DFT results

At the B2GP-PLYP-D3(BJ)//ωB97X-D3(BJ) level, the gas-phase dissociative electron attachment e⁻ + BiOCl → BiO + Cl⁻ (remark: not checked against measurements) shows a thermochemical threshold energy at 0 K of -0.68 eV.
At the B2GP-PLYP-D3(BJ)//ωB97X-D3(BJ) level, the gas-phase dissociative ionization e⁻ + ZnH(SiMe3) → Zn(SiMe3)⁺ + H + 2 e⁻ (remark: not checked against measurements) shows a thermochemical threshold energy at 0 K of 8.95 eV.
At the ωB97M-V//ωB97X-D3(BJ) level, dissociative electron capture by gaseous MnF3 to give MnF2 + F⁻ (remark: not checked against measurements) shows a thermochemical threshold energy at 0 K of -0.19 eV.
At the PBE0-D3(BJ)//ωB97X-D3(BJ) level, the gas-phase reaction e + LuBr2 → LuBr + Br⁺ + 2e (remark: not checked against measurements) shows a thermochemical threshold energy at 0 K of 15.69 eV.
According to B2GP-PLYP-D3(BJ)//ωB97X-D3(BJ), the gas-phase dissociative ionization e⁻ + TiF4(NCMe) → TiF4 + MeCN⁺ + 2 e⁻ (NCMe: acetonitrile) (remark: not checked against measurements) has a thermochemical threshold energy at 0 K of 12.61 eV.
At the ωB97M-V//ωB97X-D3(BJ) level, the gas-phase dissociative ionization e⁻ + ZnCl(OSiH3) → Zn(OSiH3) + Cl⁺ + 2 e⁻ (remark: not checked against measurements) shows a thermochemical threshold energy at 0 K of 17.46 eV.
At the CCSD(T)//ωB97X-D3(BJ) level, the gas-phase ion-pair formation e⁻ + CoCl(CO)2 → CoCl(CO)⁻ + CO⁺ + e⁻ (remark: not checked against measurements) shows a thermochemical threshold energy at 0 K of 12.97 eV.
At the ωB97M-V//ωB97X-D3(BJ) level, the gas-phase dissociative ionization e⁻ + Ru(cod)(CO) → Ru(CO)⁺ + cod + 2 e⁻ (cod: 1,5-cyclooctadiene) (remark: not checked against measurements; far from the other functionals) shows a thermochemical threshold energy at 0 K of 9.88 eV.
At the r²SCAN-D4//ωB97X-D3(BJ) level, the gas-phase dissociative ionization e⁻ + Rh(allyl)(CO)2 → Rh(CO)2⁺ + allyl + 2 e⁻ (remark: not checked against measurements; a ground state's spin is unsure) shows a thermochemical threshold energy at 0 K of 11.17 eV.
According to ωB97M-V//ωB97X-D3(BJ), the fragmentation of an isolated (CF3CO)2O molecule into CF3CO2⁻ and CF3CO upon electron attachment (parent molecule: trifluoroacetic anhydride) (remark: not checked against measurements) has a thermochemical threshold energy at 0 K of -0.52 eV.
At the CCSD(T)//ωB97X-D3(BJ) level, the reaction SeO3(g) + e⁻ → SeO2⁻(g) + O(g) (remark: not checked against measurements) shows a thermochemical threshold energy at 0 K of 0.26 eV.
At the PBE0-D3(BJ)//ωB97X-D3(BJ) level, the gas-phase ion-pair formation e⁻ + CdMe2 → CdMe⁺ + CH3⁻ + e⁻ (remark: not checked against measurements) shows a thermochemical threshold energy at 0 K of 9.72 eV.
According to B2GP-PLYP-D3(BJ)//ωB97X-D3(BJ), the gas-phase ion-pair formation e⁻ + BF3(PMe3) → BF2(PMe3)⁺ + F⁻ + e⁻ (remark: not checked against measurements) has a thermochemical threshold energy at 0 K of 8.34 eV.
At the r²SCAN-D4//ωB97X-D3(BJ) level, the gas-phase dissociative ionization e⁻ + OsMe3 → OsMe2 + CH3⁺ + 2 e⁻ (remark: not checked against measurements) shows a thermochemical threshold energy at 0 K of 12.74 eV.
According to B2GP-PLYP-D3(BJ)//ωB97X-D3(BJ), ion-pair production in the gas phase (e + SiH2I2 → SiH2I⁺ + I⁻ + e) (remark: not checked against measurements) has a thermochemical threshold energy at 0 K of 7.70 eV.
At the B2GP-PLYP-D3(BJ)//ωB97X-D3(BJ) level, ion-pair production in the gas phase (e + GeH2Cl2 → GeH2Cl⁺ + Cl⁻ + e) (remark: not checked against measurements) shows a thermochemical threshold energy at 0 K of 8.48 eV.
According to B2GP-PLYP-D3(BJ)//ωB97X-D3(BJ), the gas-phase dissociative electron attachment e⁻ + InMe2(OAc) → InMe(OAc)⁻ + CH3 (remark: not checked against measurements) has a thermochemical threshold energy at 0 K of 0.91 eV.
At the B2GP-PLYP-D3(BJ)//ωB97X-D3(BJ) level, the gas-phase dissociative ionization e⁻ + AlMe(OtBu) → AlMe⁺ + OtBu + 2 e⁻ (remark: not checked against measurements) shows a thermochemical threshold energy at 0 K of 11.21 eV.
According to CCSD(T)//ωB97X-D3(BJ), the gas-phase reaction e + WO2Br → WOBr + O⁺ + 2e (remark: not checked against measurements; a large triples correction) has a thermochemical threshold energy at 0 K of 20.61 eV.
According to PBE0-D3(BJ)//ωB97X-D3(BJ), the gas-phase dissociative electron attachment e⁻ + SnH3(NMe2) → SnH3⁻ + NMe2 (remark: not checked against measurements) has a thermochemical threshold energy at 0 K of 0.57 eV.
According to r²SCAN-D4//ωB97X-D3(BJ), the gas-phase electron-impact dissociative ionization e + RuCl(NH2) → Ru(NH2)⁺ + Cl + 2e (remark: not checked against measurements) has a thermochemical threshold energy at 0 K of 11.52 eV.
At the B2GP-PLYP-D3(BJ)//ωB97X-D3(BJ) level, the gas-phase reaction e + SnCl3(OCH2CF3) → SnCl2(OCH2CF3) + Cl⁺ + 2e (remark: not checked against measurements) shows a thermochemical threshold energy at 0 K of 16.36 eV.
At the r²SCAN-D4//ωB97X-D3(BJ) level, the gas-phase dissociative ionization e⁻ + SnMeBr → SnMe⁺ + Br + 2 e⁻ (remark: not checked against measurements) shows a thermochemical threshold energy at 0 K of 10.38 eV.
At the B2GP-PLYP-D3(BJ)//ωB97X-D3(BJ) level, the gas-phase ion-pair formation e⁻ + PhNHMe → C7H8N⁺ (SMILES C[N]c1ccccc1) + H⁻ + e⁻ (parent molecule: N-methylaniline) (remark: not checked against measurements) shows a thermochemical threshold energy at 0 K of 10.77 eV.
At the PBE0-D3(BJ)//ωB97X-D3(BJ) level, the gas-phase dissociative ionization e⁻ + tBuOH → (CH3)2COH + CH3⁺ + 2 e⁻ (parent molecule: tert-butanol) shows a thermochemical threshold energy at 0 K of 13.41 eV.
At the ωB97M-V//ωB97X-D3(BJ) level, the gas-phase dissociative electron attachment e⁻ + WPhF5 → WF5 + Ph⁻ (remark: not checked against measurements) shows a thermochemical threshold energy at 0 K of 1.26 eV.
According to r²SCAN-D4//ωB97X-D3(BJ), electron-attachment-induced dissociation of gaseous ReI into I⁻ and a neutral rhenium atom (remark: not checked against measurements; a ground state's spin is unsure) has a thermochemical threshold energy at 0 K of -0.47 eV.
At the PBE0-D3(BJ)//ωB97X-D3(BJ) level, the gas-phase dissociative ionization e⁻ + Al(SiH3)Cl2 → Al(SiH3)Cl + Cl⁺ + 2 e⁻ (remark: not checked against measurements) shows a thermochemical threshold energy at 0 K of 17.84 eV.
According to PBE0-D3(BJ)//ωB97X-D3(BJ), the gas-phase dissociative electron attachment e⁻ + SiHClBrI → SiHClBr⁻ + I (remark: not checked against measurements) has a thermochemical threshold energy at 0 K of 0.73 eV.
At the ωB97M-V//ωB97X-D3(BJ) level, the gas-phase reaction e + MnOBr2 → MnOBr + Br⁺ + 2e (remark: not checked against measurements; spin-contaminated) shows a thermochemical threshold energy at 0 K of 13.73 eV.
According to r²SCAN-D4//ωB97X-D3(BJ), the gas-phase dissociative ionization e⁻ + BH3(py) → BH2(py) + H⁺ + 2 e⁻ (py: pyridine) (remark: not checked against measurements) has a thermochemical threshold energy at 0 K of 16.44 eV.
At the B2GP-PLYP-D3(BJ)//ωB97X-D3(BJ) level, the gas-phase dissociative electron attachment e⁻ + APTES → Si(OEt)3⁻ + NH2CH2CH2CH2 (parent molecule: (3-aminopropyl)triethoxysilane) (remark: not checked against measurements) shows a thermochemical threshold energy at 0 K of 2.61 eV.